Computed values

Task: estimate the DFT (PBEsol) result for CuSe2 (space group Pnnm) (+1.6% biaxial strain in the (001) plane, other dimensions held).
Answer: DOS within ~0.2 eV of EF 0.490 states/eV per atom, strain-induced change in total energy 5.367 meV atom⁻¹ and average in-plane normal stress (+ tensile, − compressive) 2.832 GPa